Computed values

* TiNbGe2Si2 (C2, #5): r2SCAN electronic DOS in a window of about ±0.2 eV centered on the Fermi energy 0.275 states/eV per atom
* Al4P2AsSb (Pmm2), -2% biaxial strain in the (010) plane: PBEsol (remark: without LO-TO splitting) ω_max(Γ) 421 cm^-1